First-principles data

## ZrScAg₃Te₅ (space group P1̄, no. 2)
r2SCAN+rVV10 results
ΔEf: -0.69 eV/atom

## FeCu₅O₄ (space group C2, no. 5)
DFT-HSE06 results
ΔEf: -0.76 eV/atom

## WBiO₄ (space group P2/c, no. 13)
r2SCAN+U results
ΔEf: -1.82 eV/atom

## HoGaBr6 (space group P-1), no spin
r2SCAN+rVV10 results
ΔEf: -1.51 eV/atom

## IrAsS₃ (space group Pnma, no. 62)
r2SCAN+rVV10 results
ΔEf: -0.40 eV/atom

## Ag₂NiCr (space group P4mm, no. 99)
DFT-r2SCAN results
ΔEf: 0.07 eV/atom

## Fe₂HfLa (space group P3m1, no. 156)
DFT-r2SCAN results
ΔEf: 0.09 eV/atom

## cobalt(II) oxide (CoO) (space group P4₂/mmc, no. 131)
r2SCAN+U results
ΔEf: -1.03 eV/atom
experiment: CoO (Fm-3m): formation enthalpy -239.7 kJ/mol, or -1.2424 eV/atom (298 K)

## Hf₈N₅ (space group P4̄m2, no. 115)
DFT-r2SCAN results
ΔEf: -1.48 eV/atom

## PdLi₂H₂ (space group I4/mmm, no. 139)
DFT-r2SCAN results
ΔEf: -0.46 eV/atom

## MnAuSi2 (space group Pmma)
DFT-r2SCAN results
ΔEf: -0.12 eV/atom

## RuRhBiO₆ (space group P4mm, no. 99)
r2SCAN+rVV10 results
ΔEf: -0.95 eV/atom